{"compound": "Pb₆S₅Se(101̄0) surface", "space_group": "No. 164", "system": "7.3 Å thin film", "method": "DFT-HSE06", "theoretical E_gap [eV]": 1.5}
{"compound": "sodium zinc sulfide Na₂Zn₂S₃", "space_group": "No. 14", "system": "(010) surface, 3.5 Å thin film", "method": "DFT-PBEsol", "surface energy σ [J/m²]": 0.4}
{"compound": "scandium indium nitride Sc₅InN₆", "space_group": "No. 12", "system": "Si_N defect (next to 1 In and 5 Sc), 1-in-12 replacement", "method": "DFT-PBEsol", "substitution energy E_sub [eV]": 6.4}
{"compound": "strontium iron nickel oxide Sr₂FeNiO₆", "space_group": "No. 123", "method": "DFT-PBE", "remark": "doubtful", "near-Fermi-level density of states (DOS, window half-width ≈ 0.4 eV) [states/eV per atom]": 0.502, "degree of spin polarisation around E_F [%]": -40.74}